Calculated properties

Crystal & Space group & System & Method & Result & experiment \\
\hline
trigonal Nb2TaTiN4 & P3m1, No. 156 & - & r²SCAN & lattice constant a 2.957 Å; lattice constant c 10.94 Å; density 9.430 g/cm³; mean distance to the nearest neighbour 2.178 Å; shortest distance from N to its first shell of neighbours 2.151 Å; longest distance from N to its first shell of neighbours 2.216 Å & - \\
orthorhombic AlGa2AsSb2 & Imm2, No. 44 & - & GGA-PBE & lattice constant a 4.290 Å; lattice constant b 4.300 Å; lattice constant c 18.11 Å; density 4.821 g/cm³; mean distance to the nearest neighbour 2.603 Å; shortest distance from As to its first shell of neighbours 2.535 Å & - \\
TiMoSi2 & Pmm2 & +0.75% biaxial strain in the (001) plane & r²SCAN & lattice constant a 3.140 Å; lattice constant b 4.033 Å; lattice constant c 4.613 Å; density 5.684 g/cm³; mean distance to the nearest neighbour 2.624 Å; shortest distance from Mo to its first shell of neighbours 2.622 Å & - \\
hexagonal Mo3TiS8 & P-6m2, No. 187 & -1% biaxial strain in the (0001) plane & r2SCAN+D3(BJ) & lattice constant a 3.172 Å; lattice constant c 24.55 Å; density 4.596 g/cm³; mean distance to the nearest neighbour 2.398 Å; shortest distance from Mo to its first shell of neighbours 2.400 Å; longest distance from Mo to its first shell of neighbours 2.401 Å & - \\
simple cubic Si & - & - & GGA-PBEsol & lattice constant a 2.515 Å; density 2.931 g/cm³; mean distance to the nearest neighbour 2.515 Å; shortest distance from Si to its first shell of neighbours 2.515 Å; longest distance from Si to its first shell of neighbours 2.515 Å & Si (cubic, Fd-3m): density 2.33 g/cm³ (298 K) \\
BiSb5Te9 & - & nanosheet, +0.5% uniaxial strain along a shortest lattice vector & GGA-PBE & lattice constant a 4.351 Å; lattice constant b 22.51 Å; mean distance to the nearest neighbour 3.052 Å; height between the outermost atoms 7.478 Å; shortest distance from Te to its first shell of neighbours 2.994 Å; longest distance from Te to its first shell of neighbours 3.257 Å & - \\
tetragonal TiPbBa2O6 & P4/mmm, No. 123 & at 8 GPa & GGA-PBEsol & lattice constant a 4.077 Å; lattice constant c 8.095 Å; density 7.724 g/cm³; mean distance to the nearest neighbour 2.144 Å; mean distance from the Pb site to its 6 nearest neighbours 2.080 Å & - \\
CaZnO2 & P-4m2 & +0.75% biaxial strain in the (001) plane & GGA-PBEsol & lattice constant a 3.848 Å; lattice constant c 3.472 Å; density 4.440 g/cm³; mean distance to the nearest neighbour 2.067 Å; shortest distance from O to its first shell of neighbours 2.004 Å; longest distance from O to its first shell of neighbours 2.255 Å & - \\